Simulation summary

- NaLiTiTeO₆ [R3]: RPA@r2SCAN energy of mixing from Na2TiTeO6 and Li2TiTeO6 in the R3 structure 5.917 meV/atom